{"compound": "SrAl2H2", "space_group": "P-3m1", "method": "HSE06 with spin–orbit coupling", "number density of carriers of each sign without doping at 300 K [cm^-3]": 7.9e+19, "number density of carriers of each sign without doping at 600 K [cm^-3]": 9.5e+19, "number density of carriers of each sign without doping at 900 K [cm^-3]": 1.2e+20}